Simulation summary

Compound & Space group & Case & Functional & Vibrational energy ħω of Cl in the fixed host (lower of two modes across the path) [meV] & Vibrational energy ħω of Cl in the fixed host (higher of two modes across the path) [meV] \\
\hline
Ir & Fm-3m, no. 225 & Cl$_{i}$ diffusion, at the highest saddle for diffusion in three dimensions, Cl next to 7 Ir & r²SCAN & 66 & 66 \\